Calculated properties

| Compound | Space group | Theory | Remark | Excess enthalpy over a mechanical mixture of C2 CdBi2Te2Se2 and C2 CdGa2Te2Se2 [meV per atom] |
|---|---|---|---|---|
| CdGaBiTe2Se2 | C2 | SevenNet-l3i5 (machine-learned potential) | doubtful: the cell and its end members may not have kept one structure | 100.2 |